Calculated properties

Crystal & Space group & Case & Theory & Remark & Result & experiment \\
\hline
TaV$_{2}$MoSe$_{6}$ & #146 & +2.25% equibiaxial strain in (0001) & PBE & doubtful & density of states within about 0.2 eV of the Fermi energy 0.459 states/eV per atom; maximum spin magnetic moment on a single atom 1.946 μB; strain-induced change in total energy 4.277 meV per atom; average of the two in-plane principal stresses (tension taken as positive) 1.518 GPa & - \\
SrLaFe$_{2}$O$_{6}$ & #123 & ↑↓↑↓ spin stacking of (001) planes & PBEsol & doubtful & density of states within about 0.2 eV of the Fermi energy 0.663 states/eV per atom; energy relative to the ferromagnetically initialized state 185.0 meV per Fe atom & - \\
Li$_{2}$PdAl & #216 & - & PBE & - & density of states within about 0.2 eV of the Fermi energy 0.374 states/eV per atom; mean Fermi speed 8.399 10⁵ m/s & - \\
ordered Hf$_{0.25}$Zr$_{0.25}$Ti$_{0.5}$N & #8 & - & PBEsol & - & density of states within about 0.2 eV of the Fermi energy 0.393 states/eV per atom & - \\
Ti$_{5}$CN$_{4}$ & #12 & - & PBEsol & - & density of states within about 0.2 eV of the Fermi energy 0.346 states/eV per atom & - \\
MnFePt$_{3}$Ni$_{3}$ & #99 & - & PW91 & - & density of states within about 0.2 eV of the Fermi energy 0.765 states/eV per atom; spin polarisation of the electronic states near the Fermi level -26.17 %; maximum spin magnetic moment on a single atom 3.383 μB & - \\
Zr$_{3}$TaAl$_{2}$C$_{2}$ & #156 & - & PW91 & - & density of states within about 0.2 eV of the Fermi energy 0.364 states/eV per atom & - \\
Hf2WC3 & I4/mmm & - & PBE & - & density of states within about 0.2 eV of the Fermi energy 0.343 states/eV per atom & - \\
Bh CoPt & #187 & fixed CoAg cell & optB86b-vdW & - & density of states within about 0.2 eV of the Fermi energy 1.120 states/eV per atom; mean Fermi speed 3.610 10⁵ m/s; spin polarisation of the electronic states near the Fermi level -66.07 %; maximum spin magnetic moment on a single atom 1.942 μB & unstrained CoPt (CuAuI type, P4/mmm): ordered moment 1.6 μB (for Co, ordered) \\
NaGaS$_{2}$ & #187 & fixed InGaS$_{2}$ cell & r2SCAN+D3(BJ) & - & density of states within about 0.2 eV of the Fermi energy 0.632 states/eV per atom & - \\
CoNiGeSi & #99 & -3% equibiaxial strain in (100) & PBEsol & - & density of states within about 0.2 eV of the Fermi energy 0.520 states/eV per atom; mean Fermi speed 3.205 10⁵ m/s; strain-induced change in total energy 11.12 meV per atom; average of the two in-plane principal stresses (tension taken as positive) -5.129 GPa & - \\
Ba2RuNbO6 & Fm-3m & - & PBEsol & - & density of states within about 0.2 eV of the Fermi energy 0.369 states/eV per atom; spin polarisation of the electronic states near the Fermi level -68.12 %; maximum spin magnetic moment on a single atom 0.683 μB & - \\
AuCu$_{3}$Sb$_{4}$ & #10 & - & PBE & - & density of states within about 0.2 eV of the Fermi energy 0.434 states/eV per atom & - \\
PtAgCuIn & #47 & - & r2SCAN & - & density of states within about 0.2 eV of the Fermi energy 0.356 states/eV per atom; mean Fermi speed 8.154 10⁵ m/s & - \\
cubic perovskite CaNbO$_{3}$ & #221 & fixed SrNbO$_{3}$ cell & PW91 & - & density of states within about 0.2 eV of the Fermi energy 0.258 states/eV per atom & - \\
PtCoOSe & #160 & +1.6% equibiaxial strain in (0001) & PBEsol & doubtful & density of states within about 0.2 eV of the Fermi energy 0.407 states/eV per atom & - \\
PtPdGeSi & #26 & - & PBE & - & density of states within about 0.2 eV of the Fermi energy 0.250 states/eV per atom & - \\
PtCu$_{2}$Al & #160 & - & LDA & - & density of states within about 0.2 eV of the Fermi energy 0.244 states/eV per atom & - \\
Co$_{2}$PtNiSi$_{4}$ & #6 & -1% equibiaxial strain in (001) & r2SCAN & - & density of states within about 0.2 eV of the Fermi energy 0.224 states/eV per atom & - \\
CrSnO3 & R3 & - & PBE & not the ground state & density of states within about 0.2 eV of the Fermi energy 0.473 states/eV per atom; maximum spin magnetic moment on a single atom 2.379 μB & - \\
Y$_{2}$PdInSn$_{4}$ & #123 & [110] axis strained by +3%, remaining dimensions unchanged & PBEsol & - & density of states within about 0.2 eV of the Fermi energy 0.508 states/eV per atom; strain-induced change in total energy 6.461 meV per atom; σ (uniaxial, tension positive) 2.933 GPa & - \\
CuBiH$_{4}$ & #166 & - & MS2 & - & density of states within about 0.2 eV of the Fermi energy 0.246 states/eV per atom & - \\
ZrWTe$_{4}$ & #10 & - & optB88-vdW & - & density of states within about 0.2 eV of the Fermi energy 0.684 states/eV per atom & - \\
NbCoSi & #189 & - & PBEsol & - & density of states within about 0.2 eV of the Fermi energy 0.851 states/eV per atom & - \\
CaHfRu4Ge4 & C2/m & +2.4% shear strain between [001] and [010] & PBE & - & density of states within about 0.2 eV of the Fermi energy 0.537 states/eV per atom; strain-induced change in total energy 2.413 meV per atom; shear stress σ$_{s}$ 1.835 GPa & - \\
AlB2-type ZrB$_{2}$ & #191 & [11$\bar{2}$0] axis strained by +3.6%, remaining dimensions unchanged & PBE & - & density of states within about 0.2 eV of the Fermi energy 0.109 states/eV per atom; strain-induced change in total energy 21.27 meV per atom; σ (uniaxial, tension positive) 17.95 GPa & - \\
Hf$_{2}$InC MAX phase & - & +2.4% [1$\bar{1}$00] uniaxial strain & PBE & - & density of states within about 0.2 eV of the Fermi energy 0.251 states/eV per atom; strain-induced change in total energy 7.796 meV per atom; σ (uniaxial, tension positive) 5.701 GPa & - \\
BiSbTe3 & Cm & - & PBE+D3(BJ) & doubtful & density of states within about 0.2 eV of the Fermi energy 0.053 states/eV per atom & - \\
CuNi$_{3}$In$_{2}$ & #187 & - & PBEsol & - & density of states within about 0.2 eV of the Fermi energy 0.496 states/eV per atom & - \\
L12 PtNi$_{3}$ & - & P = 6 GPa & PBEsol & - & density of states within about 0.2 eV of the Fermi energy 1.599 states/eV per atom; spin polarisation of the electronic states near the Fermi level -66.34 %; maximum spin magnetic moment on a single atom 0.700 μB & - \\
TaVS$_{5}$ & #107 & P = 4.5 GPa & PBE & - & density of states within about 0.2 eV of the Fermi energy 0.519 states/eV per atom & - \\
L10 NiZn & #123 & +1% [110] uniaxial strain & optB88-vdW & - & density of states within about 0.2 eV of the Fermi energy 0.305 states/eV per atom; strain-induced change in total energy 0.450 meV per atom; σ (uniaxial, tension positive) 1.084 GPa & - \\